Calculated properties

PET-OMat-S (machine-learned potential) predicts that Li2MnSnSe4 (I-4) has an E_form of -0.8 eV/atom.
optPBE-vdW gives HfV2Se6 (C2/m) an E_form of -0.9 eV/atom.
DFT-r2SCAN predicts that Ba2Au3In4Ga (P-4m2) has an E_form of -0.6 eV/atom.
DFT-PBEsol gives Ba3VN3 (Cmcm) an E_form of -0.9 eV/atom.
PET-OMat-S (machine-learned potential) predicts that ordered Nb2W2.5Mo0.5 (P4/mmm) has an E_form of 0.0 eV/atom.
RPA@r2SCAN gives IrNiCuAl (Pmmm) an E_form of -0.4 eV/atom.
DFT-r2SCAN predicts that ReWCr10 (P-1) has an E_form of 0.2 eV/atom.
DFT-HSE06 predicts that Hf2MoCd (P4/mmm) (remark: doubtful: it includes the strain energy of another functional's geometry) has an E_form of -0.1 eV/atom.
vdW-DF gives LiSnH (P2_1/m) an E_form of -0.1 eV/atom.
MACE-MPA-0 (machine-learned potential) predicts that MgSc2HfO6 (R3) has an E_form of -3.5 eV/atom.
BEEF-vdW predicts that RbNa5As2 (Immm) has an E_form of -0.4 eV/atom.
GAM gives Ti5Al3 (I4/mcm) an E_form of -0.3 eV/atom.
SCAN gives CrSi2-type TaGe2 an E_form of -0.2 eV/atom.
PET-OMat-S (machine-learned potential) gives LaCoSi2 (Cmcm) an E_form of -0.7 eV/atom.
DFT (LDA) predicts that AlCo (Pnma) (remark: doubtful: it includes the strain energy of another functional's geometry) has an E_form of -0.4 eV/atom. As measured, AlCo (ξ) has a formation enthalpy of -110 kJ/mol.
LAK gives Hf5VC6 (C2/m) an E_form of -0.9 eV/atom.
DFT (LDA) gives C10H8N2Se2 (P2_1/c) (remark: doubtful: it includes the strain energy of another functional's geometry) an E_form of 0.0 eV/atom.
PET-MAD-S 1.6 (machine-learned potential) gives Cd5HgS3Te3 (Cm) an E_form of -0.6 eV/atom.
DFT-PBEsol predicts that Fe2BiO (I41/amd) (remark: doubtful) has an E_form of -0.2 eV/atom.
DFT-r2SCAN predicts that SrAg2GeSi (I4mm) has an E_form of -0.3 eV/atom.
DFT-r2SCAN gives Cr8Co6PdPt (P2/m) an E_form of 0.1 eV/atom.
TM gives SrCo2SiGe (I4mm) an E_form of -0.5 eV/atom.
r2SCAN+D3(BJ)-ATM predicts that C5H6N2O5 (P-1) has an E_form of -0.7 eV/atom.
DFT-r2SCAN gives MnNiGe (P6_3/mmc) (remark: doubtful) an E_form of -0.3 eV/atom.
PET-OMat-S (machine-learned potential) gives BaCuTiH6 (F-43m) an E_form of 0.0 eV/atom.
PET-OMat-S (machine-learned potential) predicts that IrAgZnGa (F-43m) has an E_form of -0.1 eV/atom.
MS1 gives SnGe2 (P6_222) an E_form of 0.2 eV/atom.
PET-MAD-S 1.6 (machine-learned potential) gives HfAgGe2 (P4/nmm) an E_form of -0.3 eV/atom.
revTPSS gives Li2SiWO6 (R-3) (R-3 order with 0% unlike pairs) (remark: doubtful: it includes the strain energy of another functional's geometry) an E_form of -2.1 eV/atom.
DFT-PBEsol predicts that Co9AgCu2 (P-1) (P-1 order with 67% unlike pairs) has an E_form of 0.2 eV/atom.
DFT-r2SCAN predicts that Cu4InSn2Sb (I4/mmm) has an E_form of 0.2 eV/atom.
DFT (LDA) gives Sr2PbH8 (C2/m) (remark: doubtful: it includes the strain energy of another functional's geometry) an E_form of -0.1 eV/atom.